First-principles data

When K2AgNiBr6 [#87] is calculated with r2SCAN+U+rVV10, the computed whole band gap of the insulating spin is 1.98 eV.
We ran r²SCAN on HfVSb [#139] and found that its colour CIELAB (L*) is 76, its colour CIELAB (a*) is -1, its colour CIELAB (b*) is 2 and its colour CIELAB (C*) is 2.
When CaLaTiO4 [#39] is calculated with r2SCAN+U, the electron mass (along c) is 1.4 m_e, the electron mass (along b) is 1.9 m_e and the electron mass (along a) is 2.6 m_e.
We ran r2SCAN+U on RbPu3O9 [#2] and found that its net spin moment (with spin-orbit coupling) is 6.61 μB per formula unit.
When KPuSe4 [#125] is calculated with HSE06, the computed band gap is 1.74 eV.
We ran r2SCAN shifted to the HSE06 gap on Rb3B6O10Cl [#160] and found that its refractive index at 589 nm (across c) is 1.60 and its refractive index at 589 nm (along c) is 1.57.
We ran r2SCAN+rVV10 on CsRbHfCl6 [#163] and found that its mean Bader charge (Cs) is 0.89 e, its mean Bader charge (Rb) is 0.89 e, its mean Bader charge (Hf) is 2.52 e and its mean Bader charge (Cl) is -0.72 e.
When Sc2TaNbGe2 [#115] is calculated with r²SCAN, the quadrupole coupling size (Ta) is 442 MHz, the highest NQR line (Ta) is 94.8 MHz, the field gradient Vzz (Nb) is 1.69 ×10²¹ V/m², the field gradient's asymmetry (Nb) is 0.00, the quadrupole coupling size (Nb) is 13.1 MHz and the highest NQR line (Nb) is 2.18 MHz.
We ran r²SCAN on LiVS2 (lithium vanadium disulfide) [#164] and found that its wavelength (dip in reflectance) is 740 nm and its reflectance (dip in reflectance) is 22 %.
We ran r²SCAN on HfIr2Zn [#123] and found that its energy of formation is -0.79 eV per atom.
When K4In2Si8O21 [#14] is calculated with r²SCAN, the electrons per atom (filled shells, K 3p) is 6.0, the band centre from the valence band top (filled shells, K 3p) is -11.02 eV, the electrons per atom (filled shells, In 5s) is 0.5, the band centre from the valence band top (filled shells, In 5s) is -5.01 eV, the electrons per atom (filled shells, In 5p) is 0.7 and the band centre from the valence band top (filled shells, In 5p) is -3.19 eV.
When Cs2Ag2TiSe4 [#21] is calculated with r2SCAN+rVV10, the distance to the next valence band is 0.23 eV.
When RbLi2TeCl [#107] is calculated with r2SCAN+rVV10, the computed least direct gap with spin-orbit coupling is 2.58 eV.
We ran r²SCAN on Ba3Pt8Ag [#160] and found that its volume is 20.3 Å³ per atom.
When Ba2Eu(AsO4)2 [#166] is calculated with r²SCAN, the mean Bader charge (Ba) is 1.64 e, the mean Bader charge (Eu) is 1.67 e, the mean Bader charge (As) is 2.78 e and the mean Bader charge (O) is -1.32 e.
When RbTl(CO3)2 [#15] is calculated with r²SCAN, the computed band gap is 2.14 eV.
We ran r²SCAN on Mg2CuAu3 [Cmmm] and found that its volume is 16.4 Å³ per atom.
We ran r²SCAN on Sc6CrBi2 [#189] and found that its states at the Fermi level per eV per atom of its element (Sc 3d) is 0.27, its states at the Fermi level per eV per atom of its element (Cr 3d) is 0.082, its states at the Fermi level per eV per atom of its element (Bi 6s) is 0.002 and its states at the Fermi level per eV per atom of its element (Bi 6p) is 0.026.
We ran r²SCAN on La(HSO4)3 [#173] and found that its mean Bader basin volume (La) is 17.6 Å³, its mean Bader basin volume (H) is 2.0 Å³, its mean Bader basin volume (S) is 3.5 Å³ and its mean Bader basin volume (O) is 16.0 Å³.
When Ca2MnWO6 [P21/c] is calculated with r2SCAN+U, the Curie Weiss temperature is -45 K.
We ran r²SCAN on Sc3Ni2Zn [#123] and found that its absorption of a small sphere in water (400 to 700 nm) is 20 μm²/μm³ and its absorption of a small sphere in water (700 to 1350 nm) is 9.5 μm²/μm³.
When Ca4IrAg [#15] is calculated with r²SCAN, the unscreened plasma energy of free electrons is 2.89 eV, the least unscreened plasma energy over polarisations is 2.59 eV, the lowest plasmon is 8.96 eV, the plasmonic quality −ε1/ε2 at 633 nm is 0.62, the sunlight absorbed by an opaque piece is 39 % and the daylight through a 10 nm film is 44 %.
We ran r²SCAN on PbAs2O6 [#193] and found that its distance to the next valence band is 1.11 eV.
We ran r2SCAN+rVV10 shifted to the HSE06 gap on K8H3Br4Cl [#166] and found that its refractive index at long wavelengths is 1.60, its electronic permittivity is 2.56, its refractive index at 589 nm is 1.63, its birefringence at long wavelengths is 0.005, its birefringence at 589 nm is 0.004 and its Abbe number is 29.
When CaAgIn2 [#63] is calculated with r²SCAN (remark: metallic, and in good metals electrons carry most of the heat), the bulk over shear modulus is 1.74, the longitudinal sound speed is 3.87 km/s, the transverse sound speed is 2.21 km/s, the mean sound speed is 2.45 km/s, the Debye temperature is 253 K and the minimum lattice thermal conductivity is 0.55 W/(m K).
We ran r²SCAN on CrTi3Se6 [R-3] and found that its elastic constant (C15) is -4.4 GPa.
When Li2NpO3 [#65] is calculated with r²SCAN, the electron density of states mass is 14 m_e, the effective density of conduction states at 300 K is 1.4e+21 per cm³, the distance to the next conduction band of its spin is 0.14 eV, the hole mass is 11 m_e, the hole density of states mass is 13 m_e and the effective density of valence states at 300 K is 1.1e+21 per cm³.
We ran r²SCAN on LaSn3 [P63/mmc] and found that its plasma frequency is 5.36 eV, its rms Fermi velocity is 7.52 ×10⁵ m/s, its resistivity times mean free path is 13.7 ×10⁻¹⁶ Ω m², its lowest plasma frequency is 4.22 eV, its highest plasma frequency is 7.10 eV and its resistivity times mean free path along best axis is 8.31 ×10⁻¹⁶ Ω m².
We ran r²SCAN on NaPdH2 [#123] and found that its wavelength (dip in reflectance) is 660 nm and its reflectance (dip in reflectance) is 50 %.
When NiIrZn2 [#225] is calculated with r²SCAN, the elastic constant (C11) is 243 GPa, the elastic constant (C12) is 178 GPa and the elastic constant (C44) is 114 GPa.
We ran r²SCAN on TiMoAs2 [#26] and found that its volume is 16.7 Å³ per atom.
When Ba2Pt3O8 [#166] is calculated with r²SCAN, the elastic constant (C11) is 200 GPa, the elastic constant (C12) is 105 GPa, the elastic constant (C13) is 82.9 GPa, the elastic constant (C33) is 144 GPa, the elastic constant (C44) is 22.2 GPa and the elastic constant (C14) is -10.4 GPa.